First-principles data

| Compound | Theory | Remark | log10 k at 100 °C (high-pressure limit, k in cm³ molecule⁻¹ s⁻¹) | log10 k at 200 °C (high-pressure limit, k in cm³ molecule⁻¹ s⁻¹) | log10 k at 300 °C (high-pressure limit, k in cm³ molecule⁻¹ s⁻¹) | log10 k at 400 °C (high-pressure limit, k in cm³ molecule⁻¹ s⁻¹) |
|---|---|---|---|---|---|---|
| metathesis reaction Pt(CH2CHCH2)2 + Si2H6 → PtH(CH2CHCH2) + CH2CHCH2SiH2SiH3 in the gas phase | transition-state theory with Eckart tunneling on PBE0-D3(BJ)//ωB97X-D3(BJ) | not checked against measurements; a lower saddle may exist | -22.1 | -19.8 | -18.7 | -18.0 |
| protonolysis channel of the gas-phase ReCl5 + CH3CH(CH3)OH reaction leading to Re(CH3CH(CH3)O)Cl4 + HCl | transition-state theory with Eckart tunneling on PBE0-D3(BJ)//ωB97X-D3(BJ) | the same calculation in ωB97M-V missed its lab check on rates; strong spin-orbit coupling is left out | -14.5 | -14.6 | -14.7 | -14.7 |
| gas-phase metathesis SiH(CH3)2(N(CH3)2) + Al(CH3)3 → Si(CH3)3(N(CH3)2) + AlH(CH3)2 | transition-state theory with Eckart tunneling on PBE0-D3(BJ)//ωB97X-D3(BJ) | not checked against measurements | -26.4 | -24.4 | -23.1 | -22.2 |
| bimolecular gas-phase abstraction step H + W(CH3)6 → W(CH2)(CH3)5 + H2 | transition-state theory with Eckart tunneling on r2SCAN-D4//ωB97X-D3(BJ) | not checked against measurements | -10.1 | -10.1 | -10.1 | -10.1 |